Q: What does PBEsol give for Cu2Sb-type MnAlGe (100) (5.8 Å film)?
A: The density of states N(E) averaged over approximately EF ± 0.2 eV is 0.788 states/eV per atom, the spin polarization near EF is -21.84 % and the largest atomic spin magnetic moment is 2.360 Bohr magnetons.

Q: What does PBEsol give for CdGePAs in R3m?
A: The density of states N(E) averaged over approximately EF ± 0.2 eV is 0.198 states/eV per atom and the mean Fermi velocity ⟨vF⟩ is 3.794 10⁵ m/s.

Task: estimate the PBE result for dhcp Co (0001) in P63/mmc, #194 (4.0 Å film).
Answer: density of states N(E) averaged over approximately EF ± 0.2 eV 0.817 states/eV per atom, spin polarization near EF -61.24 % and largest atomic spin magnetic moment 1.723 Bohr magnetons

Task: estimate the PBEsol result for Rh2Al9 (001) in P21/c, #14 (4.3 Å film).
Answer: density of states N(E) averaged over approximately EF ± 0.2 eV 0.522 states/eV per atom

Task: estimate the PBE+rVV10L result for β-MoB2 (11-20) (9.1 Å film).
Answer: density of states N(E) averaged over approximately EF ± 0.2 eV 0.439 states/eV per atom

Task: estimate the LDA result for the (100) surface of Pd2GeSi in Pmn21 (5.2 Å film).
Answer: density of states N(E) averaged over approximately EF ± 0.2 eV 0.371 states/eV per atom

Q: What does PBEsol give for SrAl2Si2 (10-11) in P-3m1, #164 (6.5 Å film) (remark: doubtful)?
A: The density of states N(E) averaged over approximately EF ± 0.2 eV is 0.068 states/eV per atom.

Q: What does revPBE give for TiMo in Cmmm, #65?
A: The density of states N(E) averaged over approximately EF ± 0.2 eV is 1.260 states/eV per atom and the mean Fermi velocity ⟨vF⟩ is 4.243 10⁵ m/s.

Q: What does r2SCAN give for Zr3Ru3VSi2 in P-62m?
A: The density of states N(E) averaged over approximately EF ± 0.2 eV is 0.606 states/eV per atom.

Q: What does PBE give for ordered PtGe0.5Si0.5 in Pmn21, #31?
A: The density of states N(E) averaged over approximately EF ± 0.2 eV is 0.248 states/eV per atom.

Q: What does PBE+rVV10L give for a (001) film of TiAl4 (about 10 Å thick ({310} on the underlying cubic axes))?
A: The density of states N(E) averaged over approximately EF ± 0.2 eV is 0.647 states/eV per atom.

Q: What does LDA give for BeFeCoSi (110) in F-43m, #216 (3.8 Å film) (remark: doubtful)?
A: The density of states N(E) averaged over approximately EF ± 0.2 eV is 1.582 states/eV per atom.

Task: estimate the PBE+D2 result for Ni2In3 in P-3m1.
Answer: density of states N(E) averaged over approximately EF ± 0.2 eV 0.357 states/eV per atom

Q: What does BLYP give for Hf2Pd in I4/mmm, #139?
A: The density of states N(E) averaged over approximately EF ± 0.2 eV is 0.625 states/eV per atom and the mean Fermi velocity ⟨vF⟩ is 4.666 10⁵ m/s.

Task: estimate the PBEsol result for η-AuSn4 (001) in Ccce, #68 (13.0 Å film).
Answer: density of states N(E) averaged over approximately EF ± 0.2 eV 0.551 states/eV per atom

Q: What does r2SCAN+D3(BJ) give for a nanosheet of HfVS4 in C2/m, #12 (2 layers)?
A: The density of states N(E) averaged over approximately EF ± 0.2 eV is 0.292 states/eV per atom, the spin polarization near EF is 93.35 % and the largest atomic spin magnetic moment is 1.116 Bohr magnetons.

Task: estimate the PBE result for ZrTa2C3 (010) in Pmmn, #59 (9.1 Å film).
Answer: density of states N(E) averaged over approximately EF ± 0.2 eV 0.220 states/eV per atom

Q: What does PBEsol give for Ti2CuAl in Pmmm, #47?
A: The density of states N(E) averaged over approximately EF ± 0.2 eV is 0.963 states/eV per atom, the mean Fermi velocity ⟨vF⟩ is 3.160 10⁵ m/s, the VRH shear modulus G is 56.44 GPa, the Hill-averaged Young's modulus is 147.6 GPa, the Hill-averaged Poisson ratio is 0.308 and the longitudinal sound speed in the polycrystalline material is 6.217 km s⁻¹.

Task: estimate the PBE result for rock-salt ZrN (001) in Fm-3m, #225 (6.9 Å film).
Answer: density of states N(E) averaged over approximately EF ± 0.2 eV 0.332 states/eV per atom

Q: What does PBE give for WMo2 (010) in Fmmm, #69 (8.9 Å film)?
A: The density of states N(E) averaged over approximately EF ± 0.2 eV is 0.907 states/eV per atom.

Q: What does PBE+rVV10L give for AuCuSn8 in C222 (remark: doubtful)?
A: The density of states N(E) averaged over approximately EF ± 0.2 eV is 0.482 states/eV per atom.

Task: estimate the PW91 result for a film with its surfaces parallel to the (10-10) planes of ZrGe (about 10 Å thick, with Si for the outermost Ge) (remark: doubtful).
Answer: density of states N(E) averaged over approximately EF ± 0.2 eV 0.304 states/eV per atom

Task: estimate the PBE result for the (100) surface of ZrNiSi2 in Pmn21 (3.8 Å film) (remark: doubtful).
Answer: density of states N(E) averaged over approximately EF ± 0.2 eV 0.417 states/eV per atom

Task: estimate the PBE result for Ru2CoCuAl2 (100) in Cmmm, #65 (4.1 Å film).
Answer: density of states N(E) averaged over approximately EF ± 0.2 eV 1.101 states/eV per atom, spin polarization near EF -46.93 % and largest atomic spin magnetic moment 1.493 Bohr magnetons

Q: What does LDA give for C14 HfAl2 (10-10) in P63/mmc, #194 (13.5 Å film)?
A: The density of states N(E) averaged over approximately EF ± 0.2 eV is 0.454 states/eV per atom.

Task: estimate the PBEsol result for Nb2RhGa (110) in Pmmm, #47 (6.9 Å film).
Answer: density of states N(E) averaged over approximately EF ± 0.2 eV 0.822 states/eV per atom

Task: estimate the PBEsol result for AlCu in P21/m.
Answer: density of states N(E) averaged over approximately EF ± 0.2 eV 0.207 states/eV per atom

Q: What does PBE give for TiNbC2 (10-10) in R-3m, #166 (4.5 Å film)?
A: The density of states N(E) averaged over approximately EF ± 0.2 eV is 0.714 states/eV per atom.

Q: What does LDA give for PtNiGeSi (100) in Pmn21, #31 (7.1 Å film)?
A: The density of states N(E) averaged over approximately EF ± 0.2 eV is 0.444 states/eV per atom.

Task: estimate the WC result for a nanosheet of W3ReS6Se2 in Cm, #8 (2 layers).
Answer: density of states N(E) averaged over approximately EF ± 0.2 eV 0.349 states/eV per atom

Task: estimate the rVV10 result for a nanosheet of ordered FeS0.5Se0.5 in P21/m, #11 (2 layers) (remark: doubtful).
Answer: density of states N(E) averaged over approximately EF ± 0.2 eV 0.613 states/eV per atom

Task: estimate the PBE result for W2MoN3 (010) in Cm, #8 (5.7 Å film).
Answer: density of states N(E) averaged over approximately EF ± 0.2 eV 0.391 states/eV per atom